Computed values

According to r2SCAN meta-GGA, vacancy-mediated Bi diffusion on the Si sublattice in 4H-SiC (path: the lowest for long-range travel within one plane, charge +1) (remark: a rival form or path lies close; the supercell may bias an open shell's anisotropy; not checked against measurements) has a migration energy Em at ΔV/V0 = -1.5% (hydrostatic) of 6.732 eV, a migration energy Em at ΔV/V0 = +1.5% (hydrostatic) of 6.240 eV, a diffusion barrier at -2% equibiaxial strain in the (001) plane of 7.195 eV, a diffusion barrier at +2% equibiaxial strain in the (001) plane of 5.910 eV, an Em under [100] uniaxial stress at -1% strain (most favourable orientation) of 6.630 eV and an Em under [100] uniaxial stress at +1% strain (most favourable orientation) of 6.388 eV.
At the r2SCAN meta-GGA level, Ca migration by the interstitial mechanism in bixbyite In2O3 [Ia-3] (path: the lowest for long-range travel, charge +2) (remark: a rival form or path lies close; not checked against measurements) shows a migration energy Em at ΔV/V0 = -1.5% (hydrostatic) of 1.508 eV, a migration energy Em at ΔV/V0 = +1.5% (hydrostatic) of 1.317 eV, a diffusion barrier with -2% equibiaxial strain applied in the (001) plane (most favourable orientation) of 1.360 eV, a diffusion barrier with +2% equibiaxial strain applied in the (001) plane (most favourable orientation) of 1.109 eV, an Em under [110] uniaxial stress at -1% strain (most favourable orientation) of 1.359 eV and an Em under [110] uniaxial stress at +1% strain (most favourable orientation) of 1.289 eV.
At the r2SCAN meta-GGA level, diffusion of interstitial Au in ferroelectric orthorhombic HfO2 (path: the lowest for long-range travel along one line, charge +3) (remark: a rival form or path lies close; not checked against measurements) shows a migration energy Em at ΔV/V0 = -1.5% (hydrostatic) of 2.038 eV, a migration energy Em at ΔV/V0 = +1.5% (hydrostatic) of 2.015 eV, a diffusion barrier at -2% equibiaxial strain in the (001) plane of 1.857 eV, a diffusion barrier at +2% equibiaxial strain in the (001) plane of 2.189 eV, a hopping barrier at ε = -1% under uniaxial stress σ ∥ [100] of 1.964 eV and a hopping barrier at ε = +1% under uniaxial stress σ ∥ [100] of 2.082 eV.
According to r2SCAN meta-GGA, diffusion of interstitial N in cubic GaAs (path: the lowest for long-range travel, charge 0) (remark: this method missed its lab check) has a migration energy Em at ΔV/V0 = -1.5% (hydrostatic) of 1.212 eV, a migration energy Em at ΔV/V0 = +1.5% (hydrostatic) of 1.191 eV, a diffusion barrier with -2% equibiaxial strain applied in the (001) plane (most favourable orientation) of 1.304 eV, a diffusion barrier with +2% equibiaxial strain applied in the (001) plane (most favourable orientation) of 1.219 eV, an Em under [110] uniaxial stress at -1% strain (most favourable orientation) of 1.269 eV and an Em under [110] uniaxial stress at +1% strain (most favourable orientation) of 1.201 eV.
At the r2SCAN meta-GGA level, diffusion of interstitial Mn in CuAu-I ordered In0.5Ga0.5As [No. 115] (an ordered alloy, path: the lowest for long-range travel within one plane, charge +2) (remark: not checked against measurements) shows a migration energy Em at ΔV/V0 = -1.5% (hydrostatic) of 0.753 eV, a migration energy Em at ΔV/V0 = +1.5% (hydrostatic) of 0.716 eV, a diffusion barrier at -2% equibiaxial strain in the (001) plane of 0.761 eV, a diffusion barrier at +2% equibiaxial strain in the (001) plane of 0.701 eV, a minimum hopping barrier among orientations at ε = -1%, uniaxial stress σ ∥ [100] (indices of the tetragonal cell) of 0.736 eV and a minimum hopping barrier among orientations at ε = +1%, uniaxial stress σ ∥ [100] (indices of the tetragonal cell) of 0.720 eV.
At the r2SCAN meta-GGA level, Mg migration by the interstitial mechanism in β-Ga2O3 [C2/m] (path: the lowest for long-range travel along one line, charge +2) (remark: a rival form or path lies close; not checked against measurements) shows a migration energy Em at ΔV/V0 = -1.5% (hydrostatic) of 0.547 eV, a migration energy Em at ΔV/V0 = +1.5% (hydrostatic) of 0.627 eV, a diffusion barrier at -2% equibiaxial strain in the (001) plane of 0.626 eV, a diffusion barrier at +2% equibiaxial strain in the (001) plane of 0.588 eV, a hopping barrier at ε = -1% under uniaxial stress σ ∥ [100] of 0.597 eV and a hopping barrier at ε = +1% under uniaxial stress σ ∥ [100] of 0.586 eV.
At the r2SCAN meta-GGA level, Zn migration by the interstitial mechanism in wurtzite AlN [P63mc] (path: the lowest for long-range travel within one plane, charge 0) (remark: a rival form or path lies close; not checked against measurements) shows a migration energy Em at ΔV/V0 = -1.5% (hydrostatic) of 0.412 eV, a migration energy Em at ΔV/V0 = +1.5% (hydrostatic) of 0.354 eV, a diffusion barrier at -2% equibiaxial strain in the (001) plane of 0.345 eV, a diffusion barrier at +2% equibiaxial strain in the (001) plane of 0.436 eV, an Em under [100] uniaxial stress at -1% strain (most favourable orientation) of 0.381 eV and an Em under [100] uniaxial stress at +1% strain (most favourable orientation) of 0.430 eV.
According to r2SCAN meta-GGA, diffusion of interstitial Cr in monoclinic ZrO2 [No. 14] (path: the lowest for long-range travel along one line, charge +3) (remark: a rival form or path lies close; the supercell may bias an open shell's anisotropy; a doubtful electronic state; it may have changed its form; not checked against measurements) has a migration energy Em at ΔV/V0 = -1.5% (hydrostatic) of 2.365 eV and a diffusion barrier at -2% equibiaxial strain in the (001) plane of 2.501 eV.
At the r2SCAN meta-GGA level, vacancy-mediated As diffusion on the N sublattice in c-BN (path: the lowest for long-range travel, charge +1) (remark: not checked against measurements) shows a migration energy Em at ΔV/V0 = -1.5% (hydrostatic) of 7.343 eV, a migration energy Em at ΔV/V0 = +1.5% (hydrostatic) of 7.061 eV, a diffusion barrier with -2% equibiaxial strain applied in the (001) plane (most favourable orientation) of 6.868 eV, a diffusion barrier with +2% equibiaxial strain applied in the (001) plane (most favourable orientation) of 6.484 eV, an Em under [110] uniaxial stress at -1% strain (most favourable orientation) of 7.222 eV and an Em under [110] uniaxial stress at +1% strain (most favourable orientation) of 7.030 eV.
At the r2SCAN meta-GGA level, vacancy-mediated Al diffusion on the Si sublattice in c-Si (path: the lowest for long-range travel, charge 0) (remark: this method missed its lab check) shows a migration energy Em at ΔV/V0 = -1.5% (hydrostatic) of 1.573 eV, a migration energy Em at ΔV/V0 = +1.5% (hydrostatic) of 1.528 eV, a diffusion barrier with -2% equibiaxial strain applied in the (001) plane (most favourable orientation) of 1.551 eV, a diffusion barrier with +2% equibiaxial strain applied in the (001) plane (most favourable orientation) of 1.503 eV, an Em under [110] uniaxial stress at -1% strain (most favourable orientation) of 1.546 eV and an Em under [110] uniaxial stress at +1% strain (most favourable orientation) of 1.541 eV.
At the r2SCAN meta-GGA level, C migration by the interstitial mechanism in anatase TiO2 [I41/amd] (path: the lowest for long-range travel, charge +4) (remark: not checked against measurements) shows a migration energy Em at ΔV/V0 = -1.5% (hydrostatic) of 1.374 eV, a migration energy Em at ΔV/V0 = +1.5% (hydrostatic) of 1.325 eV, a diffusion barrier at -2% equibiaxial strain in the (001) plane of 1.465 eV, a diffusion barrier at +2% equibiaxial strain in the (001) plane of 1.212 eV, an Em under [100] uniaxial stress at -1% strain (most favourable orientation) of 1.380 eV and an Em under [100] uniaxial stress at +1% strain (most favourable orientation) of 1.335 eV.
According to DFT (PBEsol), diffusion of interstitial H in hcp Ru [No. 194] (path: the lowest for long-range travel along one line) (remark: a rival form or path lies close; this method missed its lab check) has a migration energy Em at ΔV/V0 = -1.5% (hydrostatic) of 0.633 eV, a migration energy Em at ΔV/V0 = +1.5% (hydrostatic) of 0.566 eV, a diffusion barrier at -2% equibiaxial strain in the (001) plane of 0.769 eV, a diffusion barrier at +2% equibiaxial strain in the (001) plane of 0.452 eV, a hopping barrier at ε = -1% under uniaxial stress σ ∥ [100] of 0.627 eV and a hopping barrier at ε = +1% under uniaxial stress σ ∥ [100] of 0.569 eV.